ordered W0.75Mo0.25O3 (space group I4mm, no. 107), under 2 GPa; r2SCAN; cell volume per atom 13.9 Å³/atom